Simulation summary

With SevenNet-l3i5 (machine-learned potential), we obtain for gallium at the zinc position (site 4 of 4) in ordered Hg0.5Zn0.5Se (P3m1, No. 156) (1 in every 12 substituted) a substitution energy of 0.36 eV.
With DFT-PBEsol, we obtain for fluorine at the oxygen position (site 6 of 8) in HfTi2GeO8 (Pmm2, No. 25) (1 in every 32 substituted) a substitution energy of -0.27 eV.
Calculations on niobium at the titanium position in TiMo3Si2C6 (P3m1, No. 156) (1 in every 4 substituted) with DFT-PBEsol yield a substitution energy of 0.75 eV.
Calculations on chlorine at the selenium position (site 1 of 5) in ordered PtS0.25Se1.25Te0.5 (P3m1, No. 156) (1 in every 15 substituted) with PET-OMat-S (machine-learned potential) (remark: doubtful: it includes the strain energy of another functional's geometry) yield a substitution energy of 0.25 eV.